First-principles data

orthorhombic BaZnSnS₄ in Fdd2, point defect N_S, Wyckoff position 16b at (0.03, 0.38, 0.63)
functional: DD-RSH-CAM
triple donor level (3+/2+) above E_v: 0.03 eV
triple donor level (3+/2+) below E_c: 4.14 eV
transition level (2+/0) above E_v: 1.16 eV
transition level (2+/0) below E_c: 3.01 eV
acceptor level (0/-) above E_v: 1.86 eV
acceptor level (0/-) below E_c: 2.31 eV

triclinic Hg₂P₂O₇·2H₂O in P1̄, point defect N_O, Wyckoff 2i, at 0.12 0.17 0.56 in direct coordinates
functional: r2SCAN with HSE06 band edges
transition level (+/-) above E_v: 1.95 eV
transition level (+/-) below E_c: 1.82 eV

X2-Y2SiO5 in C2/c, Cl on O's site, site 8f at 0.09 0.5 0.14
functional: HSE06
transition level (+/-) above E_v: 4.70 eV
transition level (+/-) below E_c: 1.80 eV

m-HfO₂, nearest-neighbor Lu_Hf–W_Hf pair
functional: HSE06
donor level (+/0) above E_v: 3.04 eV
donor level (+/0) below E_c: 2.65 eV
acceptor level (0/-) above E_v: 3.71 eV
acceptor level (0/-) below E_c: 1.98 eV
double acceptor level (-/2-) above E_v: 5.26 eV
double acceptor level (-/2-) below E_c: 0.43 eV

monoclinic Sr₂Zn₂As₃ in C2/m, point defect Si_As, Wyckoff 4i, at 0.11 0 0.96 in direct coordinates
functional: r2SCAN with HSE06 band edges
acceptor level (0/-) above E_v: 0.02 eV
acceptor level (0/-) below E_c: 0.64 eV

beta-Si₃N₄, point defect H_N, 2c site (1/3, 2/3, 0.25)
functional: HSE06
transition level (2+/0) above E_v: 2.04 eV
transition level (2+/0) below E_c: 3.73 eV
transition level (0/2-) above E_v: 4.40 eV
transition level (0/2-) below E_c: 1.37 eV

antiperovskite Sr₃SnO, point defect N_Sn
functional: r2SCAN+rVV10 with HSE06 band edges
donor level (+/0) above E_v: 0.12 eV
donor level (+/0) below E_c: 0.04 eV

B3 AlAs, nearest-neighbor O_As–Hᵢ pair
functional: HSE06
remark: the host may rearrange around O_As–H_i(-2); at or just beyond a band edge in HSE06
transition level (0/2-) above E_v: 2.13 eV
transition level (0/2-) below E_c: -0.04 eV

trigonal CsSb(PO₄)₂ in P3̄, point defect N_O, Wyckoff site 6g, x = 0.06, y = 0.35, z = 0.37
functional: HSE06
donor level (+/0) above E_v: 0.67 eV
donor level (+/0) below E_c: 4.57 eV
acceptor level (0/-) above E_v: 2.52 eV
acceptor level (0/-) below E_c: 2.71 eV

monoclinic Al₂Se₃ in Cc, point defect V_Se, Wyckoff position 4a (0.14, 0.42, 0.36)
functional: HSE06
transition level (2+/0) above E_v: 0.81 eV
transition level (2+/0) below E_c: 2.16 eV
transition level (0/2-) above E_v: 2.70 eV
transition level (0/2-) below E_c: 0.27 eV

SrLuCuS3 in Cmcm, Sr vacancy
functional: r2SCAN with HSE06 band edges
remark: further charges may be stable
double acceptor level (-/2-) above E_v: 0.44 eV
double acceptor level (-/2-) below E_c: 1.83 eV

orthorhombic SiSeS in Cmmm, point defect Al_Si
functional: r2SCAN+rVV10 with HSE06 band edges
remark: further charges may be stable
acceptor level (0/-) above E_v: 1.09 eV
acceptor level (0/-) below E_c: 1.95 eV